We ran HSE06 hybrid DFT on an O vacancy holding two H in amorphous In-Ga oxide (In:Ga = 1:1) (remark: a learned potential made the glass; not checked against measurements; a larger cell would probably lower r2SCAN's barrier at some sites) and found that its site-to-site SD of min. single-hop barrier (2 metal-bound H → H₂, charge 0) is 0.15 eV.
We ran RPBE on the (11-24)[1-100] symmetric tilt grain boundary in hcp Re (remark: the same calculation in r2SCAN missed its lab check) and found that its grain boundary energy is 1.580 J m-2.
When the 4-formula-unit SrTiO₃ perovskite supercell with 1 Ba substituted for Sr ((001) film clamped to the lattice of SrRuO3, space group Pm, pseudocubic axes a ≤ b, single domain at 0 K and fixed strain) is calculated with DFT-LDA (remark: the same calculation in r2SCAN+rVV10 missed its lab check; for one orientation of the dopants; seems to include a switch that may be irreversible; the cell is polar, so this may be a frozen ferroelectric's response; its symmetry isn't settled; r2SCAN+rVV10 missed a lab check of how strain shifts anatase's soft mode; omits the quantum motion that keeps real SrTiO3 non-polar), the out-of-plane induced polarization at 1 MV/cm (softer sense) is 39.13 μC cm⁻² and the stored energy density at an out-of-plane field of 1 MV/cm in the softer direction is 3.58 J/cm³.
We ran rev-vdW-DF2 on TiH(NH)F* → TiH(NH)* + F* on N/Ti-terminated TiN(100) and found that its TS Ti···F distance (bond cleavage) is 3.06 Å, its ν‡ (magnitude of the imaginary frequency, fixed slab) is 42 cm-1, its Bader charge on the adsorbate in the transition state (net) is -0.57 e and its zero-point vibrational energy correction to the forward reaction barrier is -0.02 eV.
We ran r2SCAN-D4//ωB97X-D3(BJ) on the formation of CH₂SiH₃⁻ and neutral CH₂SiH₃ by electron attachment to gas-phase (CH₂SiH₃)₂ (parent molecule: 1,4-disilabutane) (remark: not checked against measurements) and found that its thermochemical threshold at 0 K is 2.31 eV.
When [VO₂(C₃H₄O₄)(H₂O)₃]+ (solvent: water) (distorted octahedral, singlet, ligand bound by 1 carboxyl O, protonated at carboxyl O ×2; ligand, in any protonation state: malonate) is calculated with B3LYP-D4/C-PCM with no outer waters, the highest ν_harm is 3829 cm-1.
We ran r2SCAN+rVV10 on an inhibitor layer of methanethiol (bound by MeSH + OH* → CH3S* + H2O) on OH-terminated amorphous Al₂O₃ (7.2 OH nm⁻²) (cell footprint 1.11 nm²) (remark: this method missed its lab check on layers' densities and losses; one patch of a glass that a learned potential made; the full layer is unfavourable at 200 °C and 100 Pa; the slab has a lower form) and found that its saturation packing density, limited by available sites or by a loss of over 0.5 eV in energy gain relative to the first molecule is 4.5 molecules per nm².
When adsorption system of SF₄ on hydroxylated HfO₂(1̄11) (monoclinic phase), 2.3 terminal and 2.3 bridging OH nm^-2 (molecular adsorption, coverage 0.76 nm⁻²) is calculated with r2SCAN+rVV10 (remark: not checked against measurements; partly dissociated, with a bond stretched by over 18%; at best metastable, as a reacted form is lower in r2SCAN+rVV10), the E_ads (negative for stable adsorption) is -1.27 eV.